DFT results

Fe1 H6 Sr2 in Fm-3m, (111)-oriented surface, 17.2 Å thick film | DFT (PBE) (remark: doubtful) | surface energy: 0.48 J/m^2
ordered CdS0.5Se0.5 in P3m1, (11-20)-oriented surface, 6.4 Å thick film | HSE06@PBE | E_vac − E_CBM: 3.93 eV